Within HSE06+MBD-FI (on r2SCAN+rVV10's structures), CuSbTe (C2/m) (scheme: MBD-FI, parts: layers) is found to have a HSE06+MBD-FI exfoliation energy of 20.4 meV Å⁻².